Computed values

Formula; Space group; Functional; Result
orthorhombic NbFeTe4; Pmn21, No. 31; r2SCAN+rVV10; "average Bader volume per Fe atom 12.3 Å³; average Bader volume per Nb atom 14.9 Å³; average Bader volume per Te atom 31.6 Å³"
tetragonal Pd2Ba5Sb; I4/mcm, No. 140; r2SCAN meta-GGA; "orbital-resolved DOS at EF for Ba 5d (eV⁻¹ per Ba atom) 0.86; orbital-resolved DOS at EF for Pd 4d (eV⁻¹ per Pd atom) 0.12; orbital-resolved DOS at EF for Sb 5s (eV⁻¹ per Sb atom) 0.026; orbital-resolved DOS at EF for Sb 5p (eV⁻¹ per Sb atom) 0.28"
La3CuO2S3; Pnma; r2SCAN meta-GGA; formation enthalpy -2.7 eV per atom
monoclinic Ga2NiMg8; C2/m, No. 12; r2SCAN meta-GGA; volume per atom 19 Å³/atom
rhombohedral Pt2Ta3Ti3; R32, No. 155; r2SCAN meta-GGA; formation enthalpy -0.6 eV per atom
trigonal SnLi2I6; P-31m, No. 162; r2SCAN+rVV10; calculated electronic band gap 0.9 eV
orthorhombic C2H12F6N2Si; Pnnm, No. 58; r2SCAN+rVV10; "EFG Vzz (N) 2.03 ×10²¹ V/m²; EFG asymmetry parameter η at the N site 0.09; absolute value of the nuclear quadrupole coupling constant of nitrogen 1.00 MHz; max. NQR freq. (N) 0.774 MHz; EFG Vzz (Si) 0.142 ×10²¹ V/m²; EFG asymmetry parameter η at the Si site 0.18"
tetragonal RuW4V5; P4/mmm, No. 123; r2SCAN meta-GGA; density of states at the Fermi level 0.50 per eV per atom